{"compound": "MoP (10-11) [P-6m2] on top of C (0001) [P63/mmc]", "method": "r2SCAN+rVV10", "work of separation [J/m²]": 0.50, "shortest distance across [Å]": 3.22, "contact potential [eV]": -0.02}
{"compound": "CuS (0001) [P63/mmc] on top of Nb3Pt (111) [Pm-3n]", "method": "r2SCAN+rVV10", "work of separation [J/m²]": 4.21, "shortest distance across [Å]": 2.42, "contact potential [eV]": 1.62}
{"compound": "Rh2P (110) [Fm-3m] on top of Sr3As4 (010) [Fdd2]", "method": "r2SCAN+rVV10", "remark": "this method failed a lab check: work of separation", "work of separation [J/m²]": 1.55}
{"compound": "Co (0001) coating on ZrC (001)", "method": "r2SCAN+rVV10", "work of separation [J/m²]": 2.88, "work of adhesion (at most twice the metal's surface energy) [J/m²]": 2.88, "contact angle [degrees]": 83, "spacing [Å]": 1.82}